[PET-MAD-S 1.6 (machine-learned potential)] TaNb2SiGe (Pmc21, #26), (4+4) SL: volume = 16 Å³ per atom